[r²SCAN] LaNi2Ge (space group Pmma, No. 51): unscreened plasma energy of free electrons = 3.73 eV, least unscreened plasma energy over polarisations = 3.12 eV, lowest plasmon = 12.96 eV, plasmonic quality −ε1/ε2 at 633 nm = 0.10, sunlight absorbed by an opaque piece = 41 %, daylight through a 10 nm film = 30 %
[r²SCAN+rVV10] La2AsTe (space group R-3m, No. 166): unscreened plasma energy of free electrons = 3.64 eV, least unscreened plasma energy over polarisations = 3.24 eV, lowest plasmon = 1.39 eV, width of clear window above plasmon = 0.41 eV, sunlight absorbed by an opaque piece = 64 %, daylight through a 10 nm film = 61 %
[r²SCAN] Zr2MoIn (space group P4/mmm, No. 123): unscreened plasma energy of free electrons = 3.89 eV, least unscreened plasma energy over polarisations = 3.29 eV, lowest plasmon = 16.09 eV, sunlight absorbed by an opaque piece = 46 %, daylight through a 10 nm film = 19 %, width of hyperbolic range = 0.00 eV
[r²SCAN] VMo2Rh9 (space group P4/mmm): unscreened plasma energy of free electrons = 5.50 eV, least unscreened plasma energy over polarisations = 5.33 eV, lowest plasmon = 9.62 eV, plasmonic quality −ε1/ε2 at 633 nm = 0.09, sunlight absorbed by an opaque piece = 27 %, daylight through a 10 nm film = 5 %
[r²SCAN] Sr2IrPd3Ge4 (space group P-4m2, No. 115): unscreened plasma energy of free electrons = 4.58 eV, least unscreened plasma energy over polarisations = 2.30 eV, lowest plasmon = 13.30 eV, plasmonic quality −ε1/ε2 at 633 nm = 0.67, sunlight absorbed by an opaque piece = 36 %, daylight through a 10 nm film = 38 %
[r²SCAN] Li3Ir2Ga3 (space group R3m, No. 160): unscreened plasma energy of free electrons = 5.53 eV, least unscreened plasma energy over polarisations = 3.79 eV, lowest plasmon = 14.89 eV, plasmonic quality −ε1/ε2 at 633 nm = 0.81, sunlight absorbed by an opaque piece = 30 %, daylight through a 10 nm film = 33 %
[r²SCAN] YbPdPb (space group P-62m, No. 189): unscreened plasma energy of free electrons = 2.75 eV, least unscreened plasma energy over polarisations = 2.47 eV, lowest plasmon = 12.97 eV, plasmonic quality −ε1/ε2 at 633 nm = 0.22, sunlight absorbed by an opaque piece = 43 %, daylight through a 10 nm film = 25 %
[r²SCAN] LaPd9Zn3 (space group C2/m, No. 12): unscreened plasma energy of free electrons = 3.84 eV, least unscreened plasma energy over polarisations = 3.42 eV, plasmonic quality −ε1/ε2 at 633 nm = 0.13, sunlight absorbed by an opaque piece = 40 %, daylight through a 10 nm film = 25 %, width of hyperbolic range = 0.00 eV
[r²SCAN+rVV10] AgMgIn4Se8 (space group R3m, No. 160): unscreened plasma energy of free electrons = 1.51 eV, least unscreened plasma energy over polarisations = 1.45 eV, lowest plasmon = 15.79 eV, sunlight absorbed by an opaque piece = 76 %, daylight through a 10 nm film = 70 %, width of hyperbolic range = 0.00 eV
[r²SCAN] Y6TeS12 (space group R-3): unscreened plasma energy of free electrons = 0.44 eV, least unscreened plasma energy over polarisations = 0.36 eV, lowest plasmon = 18.25 eV, sunlight absorbed by an opaque piece = 74 %, daylight through a 10 nm film = 77 %, width of hyperbolic range = 0.00 eV
[r²SCAN] Hf2PdAl2 (space group P4/mbm, No. 127): unscreened plasma energy of free electrons = 2.34 eV, least unscreened plasma energy over polarisations = 2.02 eV, lowest plasmon = 16.16 eV, sunlight absorbed by an opaque piece = 47 %, daylight through a 10 nm film = 20 %, width of hyperbolic range = 0.00 eV
[r²SCAN] YScGa2 (space group Amm2, No. 38): unscreened plasma energy of free electrons = 3.14 eV, least unscreened plasma energy over polarisations = 2.61 eV, lowest plasmon = 13.74 eV, plasmonic quality −ε1/ε2 at 633 nm = 0.01, sunlight absorbed by an opaque piece = 50 %, daylight through a 10 nm film = 35 %
[r²SCAN] CaRu6P4 (space group P-6m2, No. 187): unscreened plasma energy of free electrons = 3.21 eV, least unscreened plasma energy over polarisations = 2.68 eV, lowest plasmon = 21.47 eV, sunlight absorbed by an opaque piece = 44 %, daylight through a 10 nm film = 24 %, width of hyperbolic range = 0.00 eV
[r²SCAN] Ca4InSn3 (space group Pmm2, No. 25): unscreened plasma energy of free electrons = 2.35 eV, least unscreened plasma energy over polarisations = 0.92 eV, lowest plasmon = 11.88 eV, sunlight absorbed by an opaque piece = 56 %, daylight through a 10 nm film = 24 %, width of hyperbolic range = 0.58 eV
[r²SCAN] Pd4Cu5Ag (space group P4/mmm, No. 123): unscreened plasma energy of free electrons = 5.84 eV, least unscreened plasma energy over polarisations = 5.72 eV, plasmonic quality −ε1/ε2 at 633 nm = 0.49, sunlight absorbed by an opaque piece = 34 %, daylight through a 10 nm film = 27 %, width of hyperbolic range = 0.00 eV
[r²SCAN] Mg3PdBi (space group P21/m): unscreened plasma energy of free electrons = 3.84 eV, least unscreened plasma energy over polarisations = 2.84 eV, lowest plasmon = 12.55 eV, sunlight absorbed by an opaque piece = 44 %, daylight through a 10 nm film = 20 %, width of hyperbolic range = 0.00 eV